Simulation summary

Q: What does DFT-r2SCAN give for α-titanium?
A: The calculated band gap is 0.00 eV.
Measurements on Ti (P63/mmc) find a band gap of 0 eV (a metal, no gap).

Task: estimate the HSE12 result for an atomically thin sheet of Po<sub>2</sub>Bi<sub>2</sub>S (two monolayers in the same orientation, polonium above bismuth).
Answer: calculated smallest direct gap 1.079 eV